First-principles data

Q: What does G0W0@ωB97X-D3(BJ)//ωB97X-D3(BJ) give for gaseous Sn(acac)2 (name: bis(acetylacetonato)tin) (remark: not checked against measurements)?
A: The binding energy of occupied level 26, counted from the highest, with levels of like energy grouped is 31.7 eV.